Computed values

In the lab, Bi (R-3m) shows a = 4.546 Å (rhombohedral) and a density of 9.8 g/cm³ (native bismuth). At the PBEsol level, rhombohedral elemental bismuth [R-3m, no. 166] shows a unit-cell parameter a of 4.526 Å, a lattice parameter c of 11.64 Å, a ρ<sub>calc</sub> of 10.08 g/cm³ and a nearest-neighbor distance averaged over all atoms of 3.079 Å.
At the r2SCAN level, In<sub>3</sub>AlP<sub>4</sub> (indium aluminum phosphide) [Cm, no. 8] shows a unit-cell parameter a of 13.58 Å, a unit-cell parameter b of 4.093 Å, a lattice parameter c of 7.096 Å, a ρ<sub>calc</sub> of 4.234 g/cm³, a nearest-neighbor distance averaged over all atoms of 2.458 Å and a β (conventional cell) of 99.97 deg.